Computed values

Crystal	System	Theory	Remark	Ta 4f7/2 CLS relative to the substrate component [eV]
bare cubic TaN(100), distorted	surface Ta atom (bonded to H and 5 N; 0.6 Å below the adsorbate-free surface's top heavy atom; one of 3 alike) beside intact adsorbed Si2H6, coverage 0.65 per nm²	PBEsol ΔSCF on r²SCAN+rVV10 geometries	its lab check passed, but had no case like this; the thin slab distorts; the surface is metastable, as it has a lower form; the slab is probably too thin, so it may be 0.4 eV off; at best metastable, as a reacted form is lower	-0.29